Ir at the Σ13 (510)[001] symmetric tilt grain boundary in bcc Mo, one solute atom per 0.76 nm² | GGA-PBEsol (remark: the same calculation in r2SCAN missed its lab check) | min E_seg vs. substitutional solute in bulk Mo (E_seg < 0: segregation favored): -0.93 eV